Computed values

Calculations on Ti5Sn2C3 (space group R-3m, #166) with r²SCAN yield a number of electrons in occupied 3d states per Ti atom of 2.8, a barycentre of the filled part of the Ti 3d band referenced to the Fermi energy of -2.80 eV, a number of electrons in occupied 5s states per Sn atom of 1.4, a barycentre of the filled part of the Sn 5s band referenced to the Fermi energy of -7.86 eV, a number of electrons in occupied 5p states per Sn atom of 2.9 and a number of electrons in occupied 2p states per C atom of 3.4.

Calculations on Pd8AlBi2 (space group C2/m, #12) with r²SCAN yield a number of electrons in occupied 4d states per Pd atom of 9.4, a barycentre of the filled part of the Pd 4d band referenced to the Fermi energy of -2.71 eV, a number of electrons in occupied 3p states per Al atom of 2.0, a barycentre of the filled part of the Al 3p band referenced to the Fermi energy of -3.65 eV, a number of electrons in occupied 6s states per Bi atom of 1.7 and a barycentre of the filled part of the Bi 6s band referenced to the Fermi energy of -11.25 eV.

Calculations on CsInBr4 (space group Pnma, #62) with r2SCAN+rVV10 yield a number of electrons in occupied 5p states per Cs atom of 6.0, a DOS-weighted average of E − E_VBM over occupied Cs 5p states of -6.41 eV, a number of electrons in occupied 5s states per In atom of 0.9, a DOS-weighted average of E − E_VBM over occupied In 5s states of -5.56 eV, a number of electrons in occupied 5p states per In atom of 1.5 and a number of electrons in occupied 4p states per Br atom of 5.4.

Calculations on ZrVSe4 (space group C2/m, #12) with r2SCAN+rVV10 yield a number of electrons in occupied 4d states per Zr atom of 2.8, a number of electrons in occupied 3d states per V atom of 3.7, a barycentre of the filled part of the V 3d band referenced to the Fermi energy of -2.08 eV, a number of electrons in occupied 4p states per Se atom of 4.4 and a barycentre of the filled part of the Se 4p band referenced to the Fermi energy of -2.67 eV.

With r2SCAN+U, we obtain for orthorhombic NdCrO3 a number of electrons in occupied 5d states per Nd atom of 1.2, a DOS-weighted average of E − E_VBM over occupied Nd 5d states of -3.67 eV, a number of electrons in occupied 3d states per Cr atom of 4.1, a DOS-weighted average of E − E_VBM over occupied Cr 3d states of -2.31 eV, a number of electrons in occupied 2p states per O atom of 5.0 and a DOS-weighted average of E − E_VBM over occupied O 2p states of -3.22 eV.

Calculations on CsRb2SbCl6 (space group R3, #146) with r2SCAN+rVV10 yield a number of electrons in occupied 5p states per Cs atom of 6.0, a DOS-weighted average of E − E_VBM over occupied Cs 5p states of -6.97 eV, a number of electrons in occupied 4p states per Rb atom of 6.0, a DOS-weighted average of E − E_VBM over occupied Rb 4p states of -9.51 eV, a number of electrons in occupied 5s states per Sb atom of 2.0 and a DOS-weighted average of E − E_VBM over occupied Sb 5s states of -6.86 eV.

With r²SCAN, we obtain for CaCuScTe2Se (space group Cmcm, #63) a number of electrons in occupied 3d states per Cu atom of 9.8, a DOS-weighted average of E − E_VBM over occupied Cu 3d states of -2.46 eV, a number of electrons in occupied 3d states per Sc atom of 1.7, a DOS-weighted average of E − E_VBM over occupied Sc 3d states of -2.77 eV, a number of electrons in occupied 5s states per Te atom of 1.8 and a DOS-weighted average of E − E_VBM over occupied Te 5s states of -11.27 eV.

Calculations on La3YAl2 (space group Pmc21) with r²SCAN yield a number of electrons in occupied 3p states per Al atom of 2.1 and a barycentre of the filled part of the Al 3p band referenced to the Fermi energy of -1.41 eV.

Calculations on Mg8PtGe2 (space group C2/m) with r²SCAN yield a number of electrons in occupied 5d states per Pt atom of 9.5, a barycentre of the filled part of the Pt 5d band referenced to the Fermi energy of -3.66 eV, a number of electrons in occupied 4s states per Ge atom of 1.8, a barycentre of the filled part of the Ge 4s band referenced to the Fermi energy of -8.85 eV, a number of electrons in occupied 4p states per Ge atom of 4.5 and a barycentre of the filled part of the Ge 4p band referenced to the Fermi energy of -2.97 eV.

With r2SCAN+rVV10, we obtain for B4O5F2 (space group C2/m, #12) a number of electrons in occupied 2p states per B atom of 1.0, a DOS-weighted average of E − E_VBM over occupied B 2p states of -5.31 eV, a number of electrons in occupied 2p states per O atom of 4.9, a DOS-weighted average of E − E_VBM over occupied O 2p states of -3.37 eV, a number of electrons in occupied 2p states per F atom of 5.5 and a DOS-weighted average of E − E_VBM over occupied F 2p states of -4.33 eV.

Calculations on Y4CTe3 (space group Cmmm) with r2SCAN+rVV10 yield a number of electrons in occupied 4d states per Y atom of 2.1, a number of electrons in occupied 2p states per C atom of 3.4, a barycentre of the filled part of the C 2p band referenced to the Fermi energy of -2.26 eV, a number of electrons in occupied 5s states per Te atom of 1.6, a barycentre of the filled part of the Te 5s band referenced to the Fermi energy of -12.23 eV and a number of electrons in occupied 5p states per Te atom of 4.5.

Calculations on Hf2Zr3Ga3 (space group P63/mcm, #193) with r²SCAN yield a number of electrons in occupied 5d states per Hf atom of 3.0, a barycentre of the filled part of the Hf 5d band referenced to the Fermi energy of -1.77 eV, a number of electrons in occupied 4d states per Zr atom of 2.9, a barycentre of the filled part of the Zr 4d band referenced to the Fermi energy of -1.26 eV, a number of electrons in occupied 4s states per Ga atom of 1.1 and a barycentre of the filled part of the Ga 4s band referenced to the Fermi energy of -6.37 eV.

With r²SCAN, we obtain for Ti4InC2S (space group P-6m2) a number of electrons in occupied 2p states per C atom of 3.4, a barycentre of the filled part of the C 2p band referenced to the Fermi energy of -3.54 eV, a number of electrons in occupied 3p states per S atom of 4.6 and a barycentre of the filled part of the S 3p band referenced to the Fermi energy of -5.10 eV.

With r²SCAN, we obtain for Sr2MgGa4Ge3 (space group P-4m2, #115) a number of electrons in occupied 4p states per Ge atom of 3.0 and a barycentre of the filled part of the Ge 4p band referenced to the Fermi energy of -3.58 eV.

Calculations on Pd4AgP (space group C2/c, #15) with r²SCAN yield a number of electrons in occupied 4d states per Pd atom of 9.2, a barycentre of the filled part of the Pd 4d band referenced to the Fermi energy of -3.01 eV, a number of electrons in occupied 4d states per Ag atom of 9.9, a barycentre of the filled part of the Ag 4d band referenced to the Fermi energy of -4.23 eV, a number of electrons in occupied 3p states per P atom of 3.3 and a barycentre of the filled part of the P 3p band referenced to the Fermi energy of -5.61 eV.

Calculations on MgAgGa14 (space group P4/mmm, #123) with r²SCAN yield a number of electrons in occupied 4d states per Ag atom of 9.7, a barycentre of the filled part of the Ag 4d band referenced to the Fermi energy of -5.41 eV, a number of electrons in occupied 4s states per Ga atom of 1.2, a barycentre of the filled part of the Ga 4s band referenced to the Fermi energy of -5.34 eV, a number of electrons in occupied 4p states per Ga atom of 1.9 and a barycentre of the filled part of the Ga 4p band referenced to the Fermi energy of -4.37 eV.

Calculations on BaLaAlO4 (space group P21/m, #11) with r²SCAN yield a number of electrons in occupied 5p states per Ba atom of 5.9, a DOS-weighted average of E − E_VBM over occupied Ba 5p states of -10.70 eV, a number of electrons in occupied 5d states per La atom of 1.2, a DOS-weighted average of E − E_VBM over occupied La 5d states of -1.99 eV, a number of electrons in occupied 4f states per La atom of 0.2 and a DOS-weighted average of E − E_VBM over occupied La 4f states of -1.22 eV.

Calculations on LaRhAl4Ge2 (space group P4/mmm, #123) with r²SCAN yield a number of electrons in occupied 3p states per Al atom of 2.0, a barycentre of the filled part of the Al 3p band referenced to the Fermi energy of -4.06 eV, a number of electrons in occupied 4s states per Ge atom of 1.2, a barycentre of the filled part of the Ge 4s band referenced to the Fermi energy of -9.43 eV, a number of electrons in occupied 4p states per Ge atom of 2.9 and a barycentre of the filled part of the Ge 4p band referenced to the Fermi energy of -3.86 eV.

Calculations on PbPdCl4 (space group I-4m2) with r2SCAN+rVV10 yield a number of electrons in occupied 6s states per Pb atom of 2.0, a DOS-weighted average of E − E_VBM over occupied Pb 6s states of -6.56 eV, a number of electrons in occupied 6p states per Pb atom of 1.2, a number of electrons in occupied 4d states per Pd atom of 8.8, a DOS-weighted average of E − E_VBM over occupied Pd 4d states of -1.72 eV and a number of electrons in occupied 3p states per Cl atom of 5.4.

With r2SCAN+U, we obtain for LaCe2O4I (space group P4/mmm) a number of electrons in occupied 5d states per La atom of 1.1, a DOS-weighted average of E − E_VBM over occupied La 5d states of -4.51 eV, a number of electrons in occupied 4f states per La atom of 0.2, a DOS-weighted average of E − E_VBM over occupied La 4f states of -3.48 eV, a number of electrons in occupied 5d states per Ce atom of 1.3 and a DOS-weighted average of E − E_VBM over occupied Ce 5d states of -4.51 eV.

Calculations on Ag3SbF8 (space group C222, #21) with r2SCAN+rVV10 yield a number of electrons in occupied 2p states per F atom of 5.6 and a DOS-weighted average of E − E_VBM over occupied F 2p states of -4.59 eV.

Calculations on Zr2RuPdBi2 (space group I-42d, #122) with r²SCAN yield a number of electrons in occupied 4d states per Zr atom of 2.9, a DOS-weighted average of E − E_VBM over occupied Zr 4d states of -1.94 eV, a number of electrons in occupied 4d states per Ru atom of 7.6, a DOS-weighted average of E − E_VBM over occupied Ru 4d states of -1.85 eV, a number of electrons in occupied 4d states per Pd atom of 9.2 and a DOS-weighted average of E − E_VBM over occupied Pd 4d states of -3.86 eV.

Calculations on Rb2CaMnF6 (space group Fm-3m) with r2SCAN+U yield a number of electrons in occupied 4p states per Rb atom of 6.0, a DOS-weighted average of E − E_VBM over occupied Rb 4p states of -9.95 eV, a number of electrons in occupied 3d states per Mn atom of 5.1, a DOS-weighted average of E − E_VBM over occupied Mn 3d states of -1.67 eV, a number of electrons in occupied 2p states per F atom of 5.8 and a DOS-weighted average of E − E_VBM over occupied F 2p states of -3.99 eV.

With r²SCAN, we obtain for WCoP8 (space group P-31c, #163) a number of electrons in occupied 5d states per W atom of 5.3, a barycentre of the filled part of the W 5d band referenced to the Fermi energy of -2.83 eV, a number of electrons in occupied 3d states per Co atom of 7.9, a barycentre of the filled part of the Co 3d band referenced to the Fermi energy of -2.52 eV, a number of electrons in occupied 3p states per P atom of 3.4 and a barycentre of the filled part of the P 3p band referenced to the Fermi energy of -5.06 eV.

With r2SCAN+rVV10, we obtain for CuIn5Se8 (space group P-42m) a number of electrons in occupied 3d states per Cu atom of 9.8, a DOS-weighted average of E − E_VBM over occupied Cu 3d states of -1.21 eV, a number of electrons in occupied 5s states per In atom of 1.0, a DOS-weighted average of E − E_VBM over occupied In 5s states of -6.47 eV, a number of electrons in occupied 5p states per In atom of 1.6 and a number of electrons in occupied 4p states per Se atom of 4.5.

Calculations on Ba4Bi2O (space group P21/m, #11) with r2SCAN+rVV10 yield a number of electrons in occupied 5p states per Ba atom of 5.9, a DOS-weighted average of E − E_VBM over occupied Ba 5p states of -13.38 eV, a number of electrons in occupied 6s states per Bi atom of 1.8, a DOS-weighted average of E − E_VBM over occupied Bi 6s states of -9.35 eV, a number of electrons in occupied 6p states per Bi atom of 4.8 and a DOS-weighted average of E − E_VBM over occupied Bi 6p states of -0.83 eV.

Calculations on Sc3Pt2Ga (space group P4/mmm, #123) with r²SCAN yield a number of electrons in occupied 3d states per Sc atom of 1.8, a barycentre of the filled part of the Sc 3d band referenced to the Fermi energy of -2.75 eV, a number of electrons in occupied 5d states per Pt atom of 9.0, a barycentre of the filled part of the Pt 5d band referenced to the Fermi energy of -3.88 eV, a number of electrons in occupied 4s states per Ga atom of 1.3 and a barycentre of the filled part of the Ga 4s band referenced to the Fermi energy of -6.81 eV.

Calculations on Y3Al3Sn2 (space group Cmcm) with r²SCAN yield a number of electrons in occupied 4d states per Y atom of 2.2, a barycentre of the filled part of the Y 4d band referenced to the Fermi energy of -1.86 eV, a number of electrons in occupied 3p states per Al atom of 2.2, a barycentre of the filled part of the Al 3p band referenced to the Fermi energy of -2.90 eV, a number of electrons in occupied 5s states per Sn atom of 1.2 and a barycentre of the filled part of the Sn 5s band referenced to the Fermi energy of -8.09 eV.

Calculations on BaIrZn2Ga (space group P4/mmm, #123) with r²SCAN yield a number of electrons in occupied 4s states per Ga atom of 1.5, a barycentre of the filled part of the Ga 4s band referenced to the Fermi energy of -6.54 eV, a number of electrons in occupied 4p states per Ga atom of 2.7 and a barycentre of the filled part of the Ga 4p band referenced to the Fermi energy of -2.81 eV.

With r²SCAN, we obtain for RbPt3 (space group Pmmn, #59) a number of electrons in occupied 4p states per Rb atom of 6.0, a barycentre of the filled part of the Rb 4p band referenced to the Fermi energy of -11.42 eV, a number of electrons in occupied 5d states per Pt atom of 9.0 and a barycentre of the filled part of the Pt 5d band referenced to the Fermi energy of -2.72 eV.

With r²SCAN, we obtain for Nb3SnH2 (space group Ama2, #40) a number of electrons in occupied 4d states per Nb atom of 4.4, a barycentre of the filled part of the Nb 4d band referenced to the Fermi energy of -2.67 eV, a number of electrons in occupied 5s states per Sn atom of 1.2, a barycentre of the filled part of the Sn 5s band referenced to the Fermi energy of -8.63 eV, a number of electrons in occupied 5p states per Sn atom of 2.8 and a barycentre of the filled part of the Sn 5p band referenced to the Fermi energy of -3.57 eV.

Calculations on MnNi7 (space group Fm-3m, #225) with r²SCAN yield a number of electrons in occupied 3d states per Mn atom of 5.7, a barycentre of the filled part of the Mn 3d band referenced to the Fermi energy of -2.73 eV, a number of electrons in occupied 3d states per Ni atom of 8.8 and a barycentre of the filled part of the Ni 3d band referenced to the Fermi energy of -2.29 eV.